First-principles data

* 4H-carborundum, complex of a Be dopant on a Si site and a F interstitial defect: HSE (remark: Be_Si–F_i can rearrange into a lower defect) metastable (2-/3-) defect level above the top of the valence band 2.38 eV, metastable (2-/3-) defect level below the bottom of the conduction band 0.76 eV
* GdCuO2 (P63/mmc), (10-11) surface, ending in half a plane of Gd over O, from the bulk band edges: r²SCAN electron affinity (EA) 0.52 eV
* β-trisilicon tetranitride (P63/m), complex of a P dopant on a Si site and a vacancy on the Si sublattice: PBE0 (remark: the host may rearrange around P_Si–v_Si(-2); P_Si–v_Si can rearrange into a lower defect; v_Si can rearrange into a lower defect) association energy (energy cost of separating the pair) for P_Si^{•} + V_Si′′′ -> (P_Si-V_Si)′′ 2.30 eV
* nickel disilicide (NiSi2) (Cmce), (110) face, top layer Si, then Ni: r²SCAN out-of-plane displacement of outer silicon atoms (positive away from the slab centre) 0.03 Å
* stillwellite-type barium borophosphate, vacancy on the Ba sublattice, growth conditions most conducive to defect formation: r2SCAN with HSE06 band edges defect formation energy with EF halfway between the VBM and CBM -0.62 eV
* A15 Mo3Ge (100), top layer Mo, then Mo2Ge and, on the other side, top layer Mo2Ge, then Mo: r²SCAN mean specific surface energy 2.58 J/m2, average tensile surface stress (τ11 + τ22)/2 2.6 N/m
* zirconium cobalt boride ZrCo3B2 (R-3m), neutral vacancy on the B sublattice, B-rich: r²SCAN unrelaxed defect formation energy 2.76 eV
* chalcopyrite CdSnAs2 (I-42d), interstitial H: r2SCAN+rVV10 with HSE06 band edges (1+/0) defect level above the top of the valence band 0.27 eV, (1+/0) defect level below the bottom of the conduction band 0.00 eV